Simulation summary

Compound  Case  Theory  Remark  Ru 3d5/2 BE shift from the substrate signal [eV]
clean RuAl(110)  surface Ru atom (bonded to 6 Al and 4 Ru, and to C of the adsorbate; 0.1 Å above the adsorbate-free surface's top heavy atom; one of 2 alike) beside reacted Cr(CO)6 (split into C5CrO5 (on Al and Ru) and CO (on Al and Ru)), adsorbate coverage of 1.00 per nm²  PBEsol ΔSCF on r2SCAN+rVV10 geometries  its lab check passed, but had no case like this; other products may be lower  0.04